First-principles data

non-crystalline InGaZnO4, O atom (bonded to 3 In and 1 Zn; 2.71 Å from the defect) at an O vacancy (charge 0; the missing O was bonded to 3 In and 1 Zn; nearest metals In at 1.7 Å, Zn at 1.7 Å, In at 2.3 Å, In at 2.6 Å and Ga at 3.6 Å)
functional: LAK on r2SCAN geometries
remark: such values missed their lab check; a learned potential made the glass
¹⁷O quadrupole coupling C_Q (eQV_zz/h): 2.57 MHz

dissociation step *CH3CCHC(CH3)O → *CH3C(CH)O + *CH3C on the (110) facet of CoAl terminated by both Al and Co
functional: optB88-vdW//rev-vdW-DF2
remark: the same calculation in rev-vdW-DF2 missed its lab check
ETS − EIS, with the adsorbed reactant as initial state: 0.46 eV

6-atom antimony nucleus on the clean α-Al2O3(0001) surface, lowest-energy geometry found, no chemical reaction with the support
functional: r2SCAN+rVV10
remark: this method missed its lab check
energy gain per atom on clustering of isolated adatoms (positive if clustering is favourable): 1.46 eV
energy cost of splitting off one atom as an isolated adatom: 1.88 eV
energy released per atom on forming the adsorbed cluster from free gas-phase atoms (positive if exothermic): 2.56 eV
dissociation energy into adsorbed 4-atom and 2-atom clusters: 1.03 eV
dissociation energy into adsorbed 3-atom and 3-atom clusters: 1.06 eV

neon–zinc neutral-atom pair in isolation, lowest unrestricted SCF solution located
functional: scalar-relativistic r2SCAN
spin-squared expectation value ⟨S²⟩ at 2.8 Å: 0.00
spin-squared expectation value ⟨S²⟩ at 3 Å: 0.00

iron–platinum neutral-atom pair in isolation, minimum-energy electronic state among those found
functional: scalar-relativistic r2SCAN
gap from the lowest to the next electron configuration found with the atoms 0.4 Å apart: 0.45 eV
gap from the lowest to the next electron configuration found with the atoms 0.45 Å apart: 0.13 eV
gap from the lowest to the next electron configuration found with the atoms 0.5 Å apart: 0.16 eV
gap from the lowest to the next electron configuration found with the atoms 0.6 Å apart: 0.38 eV
gap from the lowest to the next electron configuration found with the atoms 0.7 Å apart: 0.99 eV
gap from the lowest to the next electron configuration found with the atoms 0.8 Å apart: 0.89 eV

Ta2C [P-3m1, No. 164], silicon-on-tantalum substitution (Si_Ta)
functional: optB86b-vdW on r2SCAN geometries
remark: not checked against measurements
Si impurity formation energy, referenced to bulk Si and bulk Ta: 2.90 eV

Ge(111), with one Cl on each top Ge atom, etch step (*Ge)3GeCl + HF(g) → (*Ge)2GeClF + *GeH (HF breaking the Ge-Ge back bond), 1.25 nm² cell
functional: r2SCAN+rVV10
μ⊥(TS) − μ⊥(initial surface) per cell, positive toward the vacuum: -0.01 e Å
net charge on the reacting F atom at the transition state from Hirshfeld population analysis: -0.11 e
net charge on the reacting H atom at the transition state from Hirshfeld population analysis: 0.03 e
dipole change Δμ per cell along the outward surface normal (adsorbed-product state minus starting surface): -0.02 e Å

diamond cubic Si [Fd-3m, No. 227], substitutional cobalt impurity (Co_Si), net spin moment: 2 μB for charge -1, 3 μB for charge -2
functional: HISS
remark: from an extrapolated curve; such barriers missed their lab check, and real ones can be far lower
classical hole capture barrier at charge -2 from the configuration coordinate diagram: 2.08 eV

gas-phase ligand exchange Ir(C2H4)2Cp + AlH3 → IrH(C2H4)2 + AlH2Cp
functional: ωB97X-D3(BJ)
298 K reaction entropy at 1 bar: 49.1 J/(mol K)
ΔZPE of reaction: -0.3 kJ/mol

gaseous MeNH2, name: methylamine
functional: ωB97M-V//ωB97X-D3(BJ)
N 2p contribution to the orbital from which the electron is removed in vertical ionisation: 77 %
H 1s contribution to the orbital from which the electron is removed in vertical ionisation: 12 %
N 2s contribution to the orbital from which the electron is removed in vertical ionisation: 6 %
r.m.s. radius of the orbital that loses an electron on vertical ionisation: 1.3 Å

MgCp2 adsorbed on θ-TaN(0001), with a full layer of NH in the places of the next N, molecular adsorbate, areal density 1.12 nm⁻²
functional: r2SCAN+rVV10
remark: an idealized termination
smallest interatomic distance between non-bonded adsorbate H and surface H atoms: 2.06 Å

Hacac adsorbed on Si-terminated CoSi2(111), Hacac: acetylacetone (enol)
functional: detailed balance with unit sticking on optB88-vdW//rev-vdW-DF2
remark: the same calculation in rev-vdW-DF2 missed its lab check on binding energies
log10 of the rate constant for desorption in s⁻¹ at 200 °C: 10.4
log10 of the rate constant for desorption in s⁻¹ at 300 °C: 11.9
log10 of the rate constant for desorption in s⁻¹ at 400 °C: 12.9

F-terminated β-Ga2O3(010) (11.6 F/nm²), reaction Ga(OCH3)* + F* + Si(CH3)3(OCH3)(g) → Ga(OCH3)2* + SiF(CH3)3(g) at a top Ga atom (originally bonded to 3 F and 2 O), cell area 1.37 nm²
functional: r2SCAN+rVV10
remark: not checked against measurements; the surface is metastable, as it has a lower form
ligand-uptake reaction energy: -0.62 eV

bare Mo(110), intact adsorbed AlMe2Cl, coverage 0.89 per nm²
functional: r2SCAN on r2SCAN+rVV10 geometries
remark: at best metastable, as a reacted form is lower
Φ (with adsorbate): 4.16 eV

diffusion of the Al vacancy along the metastable form of the coincidence interface of Al3Sc(111) with N-terminated wurtzite AlN(000-1), 4:13 supercell match, relative rotation 13.9°, with the strain (3.2% and 3.2%) applied to AlN
functional: RPBE
remark: the same calculation in r2SCAN missed its lab check; an idealized interface; the clean interface may be only metastable
E_segr vs the same defect in bulk Al3Sc (<0 = bound): -0.98 eV

the gas-phase dissociative ionization e⁻ + La(SH) → La + SH⁺ + 2 e⁻
functional: r2SCAN-D4//ωB97X-D3(BJ)
remark: not checked against measurements; an atom's spin-orbit lowering may be too small
0 K thermochemical limit for the reaction: 14.15 eV

splitting of chemisorbed CH3OH into adsorbed CH2OH and a hydrogen adatom on Al-terminated Al3Ta(110)
functional: harmonic transition-state theory on optB88-vdW//rev-vdW-DF2
remark: the same calculation in rev-vdW-DF2 missed its lab check on barriers; a lower minimum than the products' lies just after the saddle
log₁₀(k_−1/s⁻¹), reverse step, per site with θ = 1 for each reacting adsorbate, T = 300 °C: 1.2

gas-phase reaction P(vinyl)3 → PH(vinyl)2 + C2H2
functional: PBE0-D3(BJ)
remark: not checked against measurements
single-step enthalpy barrier at 298 K: 278.4 kJ/mol
ΔS^‡ for one step at 298 K, 1 bar: -4 J/(mol K)

Si(001)-(2×1):H surface, apart from the reacting sites, reaction H* + Br* → HBr(g) (recombinative desorption) at the two atoms of one dimer (Si-H and Ge-Br), surface supercell of 2.36 nm²
functional: ωB97M-V//r2SCAN+rVV10 with a CCSD(T) cluster correction
remark: not checked against measurements
net reaction energy to the desorbed, separated products: 2.71 eV
ΔE(ads. products), pre-desorption reaction energy: 2.50 eV
E_des of the gaseous product: 0.21 eV

dissociation of adsorbed HCHO into adsorbed HCO and H on Cu(111)
functional: rev-vdW-DF2
remark: this method missed its lab check
ETS − EIS, with the adsorbed reactant as initial state: 0.75 eV
transition-state energy relative to the gas-phase reactant: 0.45 eV

a 3-layer stack of GaSe in AbbA BccB CbbC stacking, sites lettered from the bottom, anions in capitals
functional: HSE06 on r2SCAN+rVV10 geometries
remark: not checked against measurements
theoretical electronic band gap: 2.25 eV

the reaction CH2CHCHCO* → CHCHCHCO* + H* on Rh(111)
functional: r2SCAN+rVV10//rev-vdW-DF2
remark: the same calculation in rev-vdW-DF2 missed its lab check; the slab's lower magnetic state isn't used
ETS − EIS, with the adsorbed reactant as initial state: 0.54 eV
transition-state energy relative to the gas-phase reactant: -2.93 eV

wurtzite AlN with Zr on 18.8% of the cation sites and compensating vacancies on 6.25% of the cation sites, stress-free, one quasi-random Al36Zr9N48 cell, single domain
functional: r2SCAN+rVV10
remark: this method missed its lab check
piezoelectric coefficient d33: 11.1 pm/V
piezoelectric coefficient d31: -4.2 pm/V
piezoelectric coefficient d15: -3.2 pm/V
clamped-film piezoelectric coefficient d33,f along c: 7.43 pm/V

second transition state in the aqueous cleavage of the Zn-O bond of Zn(OH)(H2O)2-OZn(OH)(H2O)2 (a cluster model of an oxide of In, Ga, Zn or Sn, such as IGZO or ITO) by HF with H3O⁺, 3 further explicit waters, etchant at 1 mol/L, its parts already together, a path on which the metal first binds the new group; at this point: Zn-O breaks
functional: B3LYP-D4/C-PCM
length of the Zn–O bond to the leaving group: 2.651 Å
absolute value of the imaginary frequency: 111 cm-1

L12 SnNi3 [Pm-3m, No. 221], after r2SCAN structural relaxation
functional: LAK
ρ₀λ product (constant mean free path approximation): 28.1 ×10⁻¹⁶ Ω m²

zinc-blende AlP, gallium-on-aluminum substitution (Ga_Al), neutral charge state, defect density 1×10²⁰ cm⁻³
functional: PBEsol (partly with r2SCAN force constants) + T-matrix and Boltzmann transport
remark: the same calculation in r2SCAN missed its lab check
mean phonon-defect scattering rate τ⁻¹ at 1 THz from the force-constant perturbation VK alone: 0.0022 ns⁻¹
mean phonon-defect scattering rate τ⁻¹ at 1.5 THz from the force-constant perturbation VK alone: 0.013 ns⁻¹
mean phonon-defect scattering rate τ⁻¹ at 2 THz from the force-constant perturbation VK alone: 0.049 ns⁻¹
mean phonon-defect scattering rate τ⁻¹ at 3 THz from the force-constant perturbation VK alone: 0.46 ns⁻¹
mean phonon-defect scattering rate τ⁻¹ at 4 THz from the force-constant perturbation VK alone: 1.8 ns⁻¹
mean phonon-defect scattering rate τ⁻¹ at 6 THz from the force-constant perturbation VK alone: 0.66 ns⁻¹

polar dissociation of an isolated CF3Cl molecule to CF3⁺ and Cl⁻ by electron impact
functional: B2GP-PLYP-D3(BJ)//ωB97X-D3(BJ)
remark: not checked against measurements
0 K thermochemical limit for the reaction: 9.11 eV

amorphous SiO2 sandwiched between Mo(110) electrodes with 1.8 additional O atoms/nm², model's 3 Mo atoms bonded to ten Mo in the electrode in a stack
functional: PBEsol on r2SCAN geometries
remark: atoms' shifts narrowly missed their lab check; one small model of the interface; the stack has a lower, rebuilt form
mean ΔEB(Mo 3d) (initial state, relative to the electrode-interior mean): -0.14 eV
lowest Mo 3d binding energy shift in the initial-state approximation, relative to the average binding energy in the electrode interior: -0.18 eV
upper end of the range of initial-state Mo 3d XPS shifts relative to the mean line within the electrode: -0.12 eV

second transition state in the aqueous cleavage of the Si-Ge bond of Si(GeH3)(OH)2-GeH3 (a cluster model of SiGe) by HF with HCl, 3 further explicit waters, etchant at 1 mol/L, its parts already together, associative path; at this point: Si-Ge breaks
functional: B3LYP-D4/C-PCM
length of the Si–Ge bond to the leaving group: 3.259 Å
absolute value of the imaginary frequency: 71 cm-1

β-Si3N4(0001) with 6.0 F and 6.0 NH per nm², etch step (*N)2(*NH)SiF + HF(g) + H2O(g) → (*N)2SiF2···*NH2 + H2O(g) (HF adding across the Si-N back bond (to *NH), with H2O as the proton's relay), 1.50 nm² cell
functional: transition-state theory on rev-vdW-DF2//r2SCAN+rVV10
remark: r2SCAN+rVV10 missed its lab check on barriers
log10 of the rate constant in s⁻¹ for reaction from the adsorbed state at 25 °C: -11.6
log10 of the rate constant in s⁻¹ for reaction from the adsorbed state at 250 °C: -2.5
log10 of the rate constant in s⁻¹ for reaction from the adsorbed state at 600 °C: 2.3

gas-phase dissociative electron attachment e⁻ + TiCpH → TiH⁻ + Cp
functional: CCSD(T)//ωB97X-D3(BJ)
remark: not checked against measurements
0 K thermochemical limit for the reaction: 3.86 eV

Nb on Rh(110) in pseudomorphic registry
functional: GGA-PBEsol
remark: the same calculation in r2SCAN+rVV10 missed its lab check on wetting; the program warned about an electronic state
average energy per atom to desorb the whole first monolayer as free atoms: 8.34 eV